Ti2Rh2Sn (space group P4/mbm) by r²SCAN -> mean interband ε2 from 800 to 2500 nm 50
Ba2 La1 Nb1 O6 (space group I4/m) by r²SCAN -> electron mass (in the ab plane) 1.2 m_e, electron mass (along c) 0.56 m_e
In1 Mn3 Pd12 (space group P4/mmm) by r²SCAN -> energy of formation -0.39 eV per atom
C17H20O3 (space group P-1) by r²SCAN+rVV10 -> electrons per atom (filled shells, C 2p) 2.8, band centre from the valence band top (filled shells, C 2p) -4.18 eV, electrons per atom (filled shells, H 1s) 0.7, band centre from the valence band top (filled shells, H 1s) -4.73 eV, electrons per atom (filled shells, O 2p) 4.4, band centre from the valence band top (filled shells, O 2p) -3.51 eV
Ba2 Cu1 Ga2 (space group C2/m) by r²SCAN -> reflectance (450 nm) 46 %, reflectance (550 nm) 47 %, reflectance (633 nm) 47 %, reflectance (650 nm) 48 %
TiNiCuZn (space group F-43m) by r²SCAN -> elastic constant (C11) 196 GPa, elastic constant (C12) 145 GPa, elastic constant (C44) 94.6 GPa
Mg3In2Bi (space group P4/mmm) by r²SCAN -> interband ε2 (0.5 eV) 63, interband ε2 (0.75 eV) 57, interband ε2 (1 eV) 39, interband ε2 (1.25 eV) 17, interband ε2 (1.5 eV) 14, interband ε2 (2 eV) 26
La1 Pt1 Sb1 (space group P6_3mc) by r²SCAN+rVV10 -> unscreened plasma energy of free electrons 1.77 eV, least unscreened plasma energy over polarisations 1.12 eV, lowest plasmon 12.88 eV, sunlight absorbed by an opaque piece 52 %, daylight through a 10 nm film 32 %, width of hyperbolic range 0.00 eV
Cs1 K1 O3 Si1 (space group P-1) by r²SCAN shifted to the HSE06 gap -> refractive index at 589 nm (at 23° from a) 1.61, refractive index at 589 nm (at 44° from c) 1.62, refractive index at 589 nm (nearly perpendicular to the ac plane) 1.63
B2 Ru3 U1 (space group P6/mmm) by r²SCAN -> bulk modulus 252 GPa
Ag1 Sc6 Zn5 (space group Cmmm) by r²SCAN -> energy of formation -0.38 eV per atom
Sr4MgRh3O12 (space group Im-3m) by r²SCAN -> mean Bader charge (Sr) 1.65 e, mean Bader charge (Mg) 1.76 e, mean Bader charge (Rh) 1.79 e, mean Bader charge (O) -1.14 e
KNO3 phase IV (space group Pnma) by r²SCAN -> field gradient Vzz (K) 1.17 ×10²¹ V/m², field gradient's asymmetry (K) 0.06, quadrupole coupling size (K) 1.71 MHz, highest NQR line (K) 0.854 MHz, field gradient Vzz (N) -0.23 ×10²¹ V/m², field gradient's asymmetry (N) 0.60
Cl9 Pb2 Rb3 Sn1 (space group P-3m1) by r²SCAN+rVV10 -> volume 34.8 Å³ per atom
ordered MnI2.5Cl0.5 (space group Pm) by r²SCAN+U+rVV10 -> nearest neighbours (Mn–Cl) 2.44 Å, nearest neighbours (Mn–I) 2.85 Å
Cd1 K1 La1 O3 (space group P2_1/m) by r²SCAN -> electron density of states mass 0.50 m_e, effective density of conduction states at 300 K 8.8e+18 per cm³, distance to the next conduction band 1.48 eV, hole mass 4.2 m_e, hole density of states mass 12 m_e, effective density of valence states at 300 K 1e+21 per cm³
In1 Pt9 Zr2 (space group P4/mmm) by r²SCAN -> shear modulus 91.4 GPa, Young's modulus 242 GPa, Poisson ratio 0.32, density 17.5 g/cm³, hydrostatic bulk modulus 231 GPa, universal anisotropy index 0.36
SrMg2GeSi (space group I4mm) by r²SCAN -> shear modulus 40.8 GPa, Young's modulus 97.6 GPa, Poisson ratio 0.20, density 3.43 g/cm³, hydrostatic bulk modulus 53.5 GPa, universal anisotropy index 0.12
Nb1 Pd1 Pt1 Ta1 (space group P4mm) by r²SCAN -> shear modulus 62.5 GPa, Young's modulus 171 GPa, Poisson ratio 0.37, density 14.4 g/cm³, hydrostatic bulk modulus 223 GPa, universal anisotropy index 5.7
C10H15N3O4 (space group Pc) by r²SCAN+rVV10 -> nearest neighbours (H–N) 1.02 Å, nearest neighbours (C–H) 1.08 Å, nearest neighbours (O–N) 1.24 Å, nearest neighbours (C–O) 1.26 Å, nearest neighbours (C–N) 1.35 Å
Eu1 Ga1 Rb1 Te3 (space group Cmcm) by HSE06 -> theoretical band gap 0.51 eV
Cu2SF (space group Imma) by r²SCAN -> states at the Fermi level per eV per atom of its element (Cu 3d) 0.48, states at the Fermi level per eV per atom of its element (S 3p) 0.63, states at the Fermi level per eV per atom of its element (F 2p) 0.11
Ag1 Cu1 Mg1 Zn1 (space group F-43m) by r²SCAN -> states at the Fermi level per eV per atom of its element (Cu 3d) 0.060, states at the Fermi level per eV per atom of its element (Ag 4d) 0.032, states at the Fermi level per eV per atom of its element (Zn 3d) 0.005
orthorhombic CsCaI3 (space group Pnma) by r²SCAN+rVV10 -> electron mass (along b) 0.58 m_e, electron mass (along a) 1.1 m_e, electron mass (along c) 1.1 m_e